First-principles data

crystal	symmetry	case	theory	result
TiSn3S4Se4	C2/m	-2.4% uniaxial strain along [001]	WC	DOS near EF (about ±0.4 eV) 0.267 states/eV per atom
In5Ga2P4As3	R3m, no. 160	-	PET-OMat-S (machine-learned potential)	heat of formation -0.23 eV per atom